Computed values

[SevenNet-l3i5 (machine-learned potential)] Zn2SnHfO6 (R3): shear modulus (Hill average) = 69.78 GPa, Young's modulus (Hill average) = 183.3 GPa, elastic constant C11 = 282.6 GPa, elastic constant C12 = 133.5 GPa, elastic constant C13 = 108.7 GPa, elastic constant C33 = 222.0 GPa
[MACE-MPA-0 (machine-learned potential)] TiCo2P2 (I4/mmm): shear modulus (Hill average) = 71.93 GPa, Young's modulus (Hill average) = 193.4 GPa, elastic constant C11 = 349.1 GPa, elastic constant C12 = 114.3 GPa, elastic constant C13 = 142.2 GPa, elastic constant C33 = 367.5 GPa
[PBEsol] Li3NbO4 (C2/m): shear modulus (Hill average) = 48.75 GPa, Young's modulus (Hill average) = 125.7 GPa, Poisson's ratio (Hill average) = 0.289, longitudinal speed of sound in a polycrystal = 6.406 km/s, transverse speed of sound in a polycrystal = 3.488 km/s
[MACE-MPA-0 (machine-learned potential)] Al3Se2 (R-3m): shear modulus (Hill average) = 23.04 GPa, Young's modulus (Hill average) = 59.42 GPa, elastic constant C11 = 77.97 GPa, elastic constant C12 = 22.66 GPa, elastic constant C13 = 34.67 GPa, elastic constant C33 = 87.56 GPa
[r2SCAN] Hf4WMn5 (P4/mmm) (remark: doubtful: the cells may be in different spin or electronic states, so their differences needn't come from the stated change): shear modulus (Hill average) = 79.28 GPa, Young's modulus (Hill average) = 201.8 GPa, elastic constant C11 = 341.4 GPa, elastic constant C12 = 76.44 GPa, elastic constant C13 = 86.39 GPa, elastic constant C33 = 192.8 GPa
[MACE-MPA-0 (machine-learned potential)] ScTiP2 (R-3m): shear modulus (Hill average) = 94.66 GPa, Young's modulus (Hill average) = 225.8 GPa, elastic constant C11 = 230.5 GPa, elastic constant C12 = 46.09 GPa, elastic constant C13 = 78.95 GPa, elastic constant C33 = 235.9 GPa
[PET-OMAD-S (machine-learned potential)] Hf4PtGa (I422): shear modulus (Hill average) = 26.23 GPa, Young's modulus (Hill average) = 73.74 GPa, elastic constant C11 = 173.5 GPa, elastic constant C12 = 136.0 GPa, elastic constant C13 = 101.1 GPa, elastic constant C33 = 157.7 GPa
[PBEsol] KMn2Cl7 (Cmmm) (remark: not the ground state): shear modulus (Hill average) = 3.54 GPa, Young's modulus (Hill average) = 9.53 GPa, largest spin moment on one atom = 3.498 μB, Poisson's ratio (Hill average) = 0.344, longitudinal speed of sound in a polycrystal = 2.432 km/s, transverse speed of sound in a polycrystal = 1.185 km/s
[SevenNet-0 (machine-learned potential)] Sn2Ge3C (Cm) (remark: doubtful: it relaxed to a cell whose proportions differ from the given one's by over 8%): shear modulus (Hill average) = 15.69 GPa, Young's modulus (Hill average) = 43.15 GPa, Poisson's ratio (Hill average) = 0.375, Vickers hardness (empirical estimate) = 2.370 GPa, longitudinal speed of sound in a polycrystal = 3.692 km/s, transverse speed of sound in a polycrystal = 1.651 km/s
[r2SCAN] KTlBiH (P3m1): shear modulus (Hill average) = 10.66 GPa, Young's modulus (Hill average) = 26.73 GPa, elastic constant C11 = 49.37 GPa, elastic constant C12 = 19.96 GPa, elastic constant C13 = 9.05 GPa, elastic constant C33 = 16.70 GPa
[BEEF-vdW] K2PdO2 (Immm): shear modulus (Hill average) = 14.98 GPa, Young's modulus (Hill average) = 40.93 GPa, Poisson's ratio (Hill average) = 0.366, longitudinal speed of sound in a polycrystal = 4.137 km/s, transverse speed of sound in a polycrystal = 1.904 km/s
[MACE-MPA-0 (machine-learned potential)] Ag6SbPTe6 (R3m): shear modulus (Hill average) = 6.27 GPa, Young's modulus (Hill average) = 17.49 GPa, Poisson's ratio (Hill average) = 0.394, longitudinal speed of sound in a polycrystal = 2.376 km/s, transverse speed of sound in a polycrystal = 0.995 km/s, elastic Debye temperature = 108.7 K